DFT results

At the harmonic transition-state theory on RPBE//rev-vdW-DF2 level, *NHNH → *NHN + *H over Rh(211) shows a log10 k_fwd (s⁻¹) at 200 °C of 4.6, a log10 k_fwd (s⁻¹) at 300 °C of 6.2, a log10 k_fwd (s⁻¹) at 400 °C of 7.3, a lg(k_rev/s⁻¹) at 300 °C, site-normalised, unit coverages of 1.9 and a log10 of the probability of reaction per surface impingement from the gas at 300 °C of 0.0.

At the harmonic transition-state theory on RPBE//rev-vdW-DF2 level, the reaction Si(CH3)(N(C(CH3)(NCH3))(CH3))* → SiN(C(CH3)(NCH3))(CH3)* + CH3* on Cu(111) shows a log10 k_fwd (s⁻¹) at 200 °C of -1.2, a log10 k_fwd (s⁻¹) at 300 °C of 1.2, a log10 k_fwd (s⁻¹) at 400 °C of 2.9 and a lg(k_rev/s⁻¹) at 300 °C, site-normalised, unit coverages of 7.4.

At the harmonic transition-state theory on r2SCAN+rVV10//rev-vdW-DF2 level, the reaction SiHCH3* → SiCH3* + H* on Si-terminated ZrSi2(021) (axes c < a < b) (remark: the same calculation in rev-vdW-DF2 missed its lab check on barriers) shows a log10 k_fwd (s⁻¹) at 200 °C of 10.8, a log10 k_fwd (s⁻¹) at 300 °C of 11.3, a log10 k_fwd (s⁻¹) at 400 °C of 11.6 and a lg(k_rev/s⁻¹) at 300 °C, site-normalised, unit coverages of 6.7.

At the harmonic transition-state theory on rev-vdW-DF2 level, Al(N(CH₃)₃)(ads) → Al(ads) + N(CH₃)₃(ads) on Ru(0001) (remark: this method missed its lab check on barriers) shows a log10 k_fwd (s⁻¹) at 200 °C of 1.9, a log10 k_fwd (s⁻¹) at 300 °C of 3.9, a log10 k_fwd (s⁻¹) at 400 °C of 5.3 and a lg(k_rev/s⁻¹) at 300 °C, site-normalised, unit coverages of 6.8.

According to harmonic transition-state theory on r2SCAN+rVV10//rev-vdW-DF2, the reaction Ta((CH3)3CNH)(NH)* → Ta((CH3)3CNH)N* + H* on N-terminated ε-TaN(10-11) (remark: the same calculation in rev-vdW-DF2 missed its lab check on barriers) has a log10 k_fwd (s⁻¹) at 200 °C of 6.3, a log10 k_fwd (s⁻¹) at 300 °C of 7.5, a log10 k_fwd (s⁻¹) at 400 °C of 8.4 and a lg(k_rev/s⁻¹) at 300 °C, site-normalised, unit coverages of 0.2.

According to harmonic transition-state theory on r2SCAN+rVV10//rev-vdW-DF2, the reaction H2* → 2 H* on Al-terminated RuAl(100) precovered with 1.9 tmm per nm² (1.07 nm² cell, tmm: trimethylenemethane) (remark: the same calculation in rev-vdW-DF2 missed its lab check on clean surfaces' barriers) has a log10 k_fwd (s⁻¹) at 200 °C of 2.7, a log10 k_fwd (s⁻¹) at 300 °C of 3.9, a log10 k_fwd (s⁻¹) at 400 °C of 4.8, a lg(k_rev/s⁻¹) at 300 °C, site-normalised, unit coverages of 5.1 and a log10 of the probability of reaction per impinging gas molecule at 300 °C, provided the layer does not block it of -7.8.

At the harmonic transition-state theory on r2SCAN+rVV10//rev-vdW-DF2 level, CH₃CCHCCH₂(ads) → CH₃CCHCCH(ads) + H(ads) on IrAl(110) with mixed Al/Ir termination (remark: the same calculation in rev-vdW-DF2 missed its lab check on barriers) shows a log10 k_fwd (s⁻¹) at 200 °C of 9.0, a log10 k_fwd (s⁻¹) at 300 °C of 9.6, a log10 k_fwd (s⁻¹) at 400 °C of 10.1 and a lg(k_rev/s⁻¹) at 300 °C, site-normalised, unit coverages of 3.0.

According to harmonic transition-state theory on rev-vdW-DF2, the surface reaction CH₃N* → CH₃* + N* on the Si-terminated PtSi(011) surface (axes b < a < c) (remark: this method missed its lab check on barriers; the surface itself rearranges) has a log10 k_fwd (s⁻¹) at 200 °C of -11.9, a log10 k_fwd (s⁻¹) at 300 °C of -7.6, a log10 k_fwd (s⁻¹) at 400 °C of -4.5 and a lg(k_rev/s⁻¹) at 300 °C, site-normalised, unit coverages of -8.4.